Computed values

Compound	Space group	Theory	Remark	Energy relative to the composition-weighted average of Mg2Pt6B and Mg2Pd6B in their Fm-3m forms [meV atom⁻¹]
B1 Mg2 Pd4 Pt2	I4/mmm	sX-LDA	doubtful: it includes the strain energy of another functional's geometry	-16.96